LaNi2Ge (No. 166) by r2SCAN meta-GGA -> Vzz(La) -16.5 ×10²¹ V/m², EFG asymmetry parameter η at the La site 0.00, unsigned quadrupole coupling constant (QCC) of La 82.0 MHz, highest-frequency La NQR line 17.6 MHz, Vzz(Ni) 3.89 ×10²¹ V/m², EFG asymmetry parameter η at the Ni site 0.00